First-principles data

Calculations on C10Si8SnTi [Pm, #6] with PBE (remark: doubtful: it includes the strain energy of another functional's geometry) yield an energy of mixing ΔE_mix (reference states: SnSi4C5 and TiSi4C5, both in space group R3m) of -13.43 meV/atom.